DFT results

PET-MAD-S 1.6 (machine-learned potential) run on TiTaS₂ (100) surface in Imm2, orthorhombic, film 8.2 angstroms in thickness finished: surface energy = 1.48 J/m2
MACE-MPA-0 (machine-learned potential) run on Zn6S2SeTe3 in P3m1 finished: elastic constant C44 = 15.62 GPa, Poisson's ratio (Hill average) = 0.325
DFT-HSE06 run on Ga₂AlAs₂Sb in Cm, monoclinic finished: calculated band gap = 1.13 eV
PBE+D3(BJ) run on zincblende BAs, neutral native As interstitial, simulation box of 32 atoms (remark: doubtful: the moment doesn't fit the electron count, so bands are partly filled on this k-mesh) finished: net spin moment of the cell = 0.776 μB, largest spin moment on one atom = 0.093 μB
DFT-PBEsol run on Sn₃S₃TeSe₂, two-dimensional crystal (remark: doubtful) finished: electron affinity = 5.50 eV
vdW-DF run on NiAl, slab cut parallel to the (110) plane, about 12 Å thick, with tin in place of the outermost aluminum finished: density of states within about 0.2 eV of the Fermi level = 0.488 states/eV per atom
DFT (LDA) run on Cd₂TeSe in P4̄m2, tetragonal, neutral vacant Te site, simulation box of 32 atoms finished: calculated widest gap near the Fermi level = 0.864 eV, calculated gap between filled and empty levels = 0.864 eV
vdW-DF-cx run on TlGaAlP₃ (010) surface in Imm2, orthorhombic, film 6.0 angstroms in thickness finished: calculated band gap = 0.37 eV
HSE06@PBE run on Al₃Sb₂As (112̄0) surface in P3m1, trigonal, film 6.4 angstroms in thickness finished: calculated smallest direct gap = 0.791 eV
rSCAN run on Hf₃Ti₂MoN₆ in P6̄2m, hexagonal finished: density of states within about 0.4 eV of the Fermi level = 0.336 states/eV per atom
MACE-MPA-0 (machine-learned potential) run on WGeSi in Cmmm, orthorhombic finished: volume = 14.4 Å³/atom
DFT-PBE run on La₂Sb in I4/mmm, tetragonal finished: lattice constant a = 4.665 Å, lattice constant c = 18.22 Å, density = 6.691 g/cm³, mean distance to the nearest neighbour = 3.326 Å, shortest distance between two atoms = 3.299 Å [experiment: a = 4.626, c = 18.06 Å (powder, 298 K, X-ray diffraction), density = 6.87 g/cm³ (298 K, X-ray density)]